Calculated properties

Crystal, Space group, System, Functional, Calculated band gap [eV]
CaPdIn₂(001) surface, No. 63, 11.6 Å slab, HSE03, 0.0
CaMg₂Hg₃O₆, No. 12, -, HSE06 hybrid DFT, 3.5
KUF6, R-3, -, HISS, 6.1
ordered KFeAl₀.₅Ga₀.₅H₆, No. 5, -, mBJ, 3.1